Simulation summary

formula  symmetry  case  functional  remark  result
Cd1 Hg1 S3 Zn1  P3m1, No. 156  -  DFT-PBEsol  -  mean electron mass 0.07 electron masses
Ag1 Cu2 P1 S4  Pmn2_1, No. 31  uniaxial strain ∥ [010]: +2.4%  PET-MAD-S 1.6+D3(BJ) (machine-learned potential)  -  volume 18.3 Å³ per atom
Bi1 Ca2 O6 Sc1  R3, No. 146  -  DD-RSH-CAM  -  calculated band gap 5.09 eV
Sc3 Sn2 Zr1  P-4m2, No. 115  -  DFT (LDA)  -  density of states within about 0.2 eV of the Fermi level 0.840 states/eV per atom
Ba1 Cu1 In1 Sn1  R3m, No. 160  -  DFT-r2SCAN  -  resistivity at 300 K 40.3 μΩ cm
Ta2GaC MAX phase  -  +1.2% (0001) biaxial strain  DFT-HSE06  -  volume 14.3 Å³ per atom
chlorofluoromethane  P2_1, No. 4  -  rVV10  -  lowest optical phonon at the zone centre (negative if imaginary) 53.31 cm⁻¹
Rh2 Zn1 Zr1  Fm-3m, No. 225  -  DFT-HSE06  -  volume 15.3 Å³ per atom
Pb6 S5 Se1  C2/m, No. 12  -  DFT-r2SCAN  without LO-TO splitting  top optical phonon 222 cm⁻¹
K2 Mg3 P4 Sn1  C222, No. 21  -  DFT-PBEsol  without LO-TO splitting  top optical phonon 360 cm⁻¹
As3 B1 In4 Sb2  Cm, No. 8  -  DFT-r2SCAN  -  mean distance from As to its nearest neighbour 2.447 Å
Al2 N1 P1  R3m, No. 160  -  DFT-r2SCAN  -  volume 15.0 Å³ per atom
Be1 Mg3 S4  P-43m, No. 215  -  DFT (LDA)  -  bulk modulus 70 GPa
Ir1 Mn1 Pt1 V1  Pmmm, No. 47  -  MACE-MPA-0 (machine-learned potential)  -  energy of formation -0.46 eV per atom
C1 I1 N1  R3m, No. 160  -  r²SCAN+D3(BJ)  -  lowest optical phonon at the zone centre (negative if imaginary) 140.2 cm⁻¹
Ag1 Au4 In1  C2/m, No. 12  uniaxial strain ∥ [001]: +1.6%  DFT-HSE06  without LO-TO splitting  top optical phonon 144 cm⁻¹
Nb1 Si1  P2_13, No. 198  -  PBEsol+DMFT  -  largest lasting moment of a d shell in the paramagnet 0.057 μB; largest instantaneous moment of a d shell 1.724 μB; mass enhancement of the quasiparticles 1.075
Ag1 Sb1 Sn1  Amm2, No. 38  -  PET-OMat-S (machine-learned potential)  doubtful: it relaxed to a cell whose proportions differ from the given one's by over 8%  energy of formation 0.09 eV per atom
ordered InP0.5Sb0.5  P3m1, No. 156  -  MACE-MPA-0 (machine-learned potential)  -  energy of formation -0.13 eV per atom
CuAgZnSnS4  I-4  -  MS1  -  volume 21.6 Å³ per atom
Al3 As1 P2  C222, No. 21  external pressure of 4.5 GPa  LDA+SOC  -  calculated band gap 1.09 eV
AlPS3Se  P1  -0.8% biaxial strain in the (001) plane  MS-PBEl  -  calculated band gap 2.69 eV
I1 K2 O6 Y1  Fm-3m, No. 225  +1% (001) biaxial strain  MACE-MPA-0 (machine-learned potential)  -  lowest optical phonon at the zone centre (negative if imaginary) 94.47 cm⁻¹
Cu3 In2  C2/m, No. 12  -  HISS+SOC  -  calculated band gap 0.00 eV
In1 Ti1  Pmma, No. 51  -  PET-OMAD-S (machine-learned potential)  -  volume 18.6 Å³ per atom
Pt1 Ta5  C2/m, No. 12  -  DFT (LDA)  -  density of states within about 0.2 eV of the Fermi level 0.677 states/eV per atom
Au1 H1 K2  R-3m, No. 166  -  DFT-PBEsol  -  static permittivity 8.2
Mo8 Ta1  I4/mmm, No. 139  -  EAM (force field)  -  lowest optical phonon at the zone centre (negative if imaginary) 112.6 cm⁻¹
B2 MnPd  -  shear strain of +1.8% between the [110] and [001] directions  DFT-r2SCAN  not the ground state; doubtful  mean Fermi velocity 5.474 10⁵ m/s
Ag3 Na1 S4 Sr2  Cm, No. 8  -  DFT-r2SCAN  -  density 4.748 g/cm³; mean distance to the nearest neighbour 2.713 Å; lattice constant a 15.94 Å; lattice constant b 4.317 Å; lattice constant c 7.468 Å; β of the conventional cell 117.8 °
In1 Pd2 Sn1  P4/mmm, No. 123  using the Pd2InAl cell parameters  WC  -  density of states within about 0.2 eV of the Fermi level 0.297 states/eV per atom
Ag1 Cu4 Li5  Cmmm, No. 65  under uniaxial strain of -2.25% in the [100] direction, other dimensions fixed  HSE12  -  calculated band gap 0.00 eV